DFT results

With r2SCAN+rVV10//rev-vdW-DF2, we obtain for CH₃CHCH₂(ads) → CH₃CHCH(ads) + H(ads) on the Mo(321) surface (remark: not checked against measurements) a reaction energy (each species adsorbed separately) of -0.58 eV. With optB88-vdW//r2SCAN+rVV10, we obtain for the reaction pyrrole → C4H4N* + H* (by C-H scission, on the surface's metal atoms) on bare TiN(100) surface (lateral cell area: 1.16 nm²) (remark: not checked against measurements) a reaction energy (from the separated reactants to the adsorbed products) of 0.05 eV. Calculations on the reaction NH* + O* → OH* + N* on Al-terminated γ-TiAl(110) with optB88-vdW//rev-vdW-DF2 (remark: not checked against measurements) yield a reaction energy (each species adsorbed separately) of 0.65 eV. Calculations on the reaction Ru(tmm)(CO)3 → C7H5O3Ru* + H* (by C-H scission; Ru(tmm)(CO)3 = tricarbonyl(trimethylenemethane)ruthenium) at a full inhibitor layer of methanethiol (bound by MeSH → CH3S* + ½ H2; 6.3 per nm²), less one molecule per cell, on clean (0001) surface of ruthenium (lateral cell area: 1.57 nm²) with optB88-vdW//r2SCAN+rVV10 (remark: not checked against measurements; other bonds change too; the inhibitors move aside, over an unknown barrier) yield a reaction energy (from the separated reactants to the adsorbed products) of -0.20 eV.